DFT results

1. Sc2IrO5 (Cmcm): r2SCAN crystallographic density Dx 5.83 g/cm^3, energy above the lowest-energy combination of other phases 181 meV atom⁻¹, cohesive energy Ec 6.26 eV per atom, DOS at EF 0.20 per eV per atom
2. ZrNiCu₂ (Pmc2₁): r2SCAN crystallographic density Dx 8.32 g/cm^3, energy above the lowest-energy combination of other phases 43 meV atom⁻¹, cohesive energy Ec 4.77 eV per atom, DOS at EF 0.53 per eV per atom